DFT results

| compound | space group | case | method | atomic volume [A^3/atom] |
|---|---|---|---|---|
| Li3ZnF5 | I41 | no spin | r2SCAN+U | 9.8 |